First-principles data

crystal	space group	theory	remark	bulk modulus K [GPa]
ZrHgS2	R-3m	PBEsol	doubtful: it relaxed to a cell whose proportions differ from the given one's by over 8%	25